Within DFT-r2SCAN, in-plane Sc diffusion at the Rh(111)/TiN(111) coincidence interface (Ti-terminated TiN) (matched at 16:13 surface cells, rotated by 13.9°, TiN strained by -0.4% and -0.4%) (remark: this method missed its lab check; an idealized interface) is found to have a relative energy of substitutional Sc, referenced to the most stable Sc state there of 0.00 eV.